Computed values

crystal  symmetry  method  work function [eV]
thorium sesquiselenide (001)  P-4m2, no. 115  r2SCAN meta-GGA  3.48
V3Sn (100)  Pm-3n, no. 223  r2SCAN meta-GGA  4.02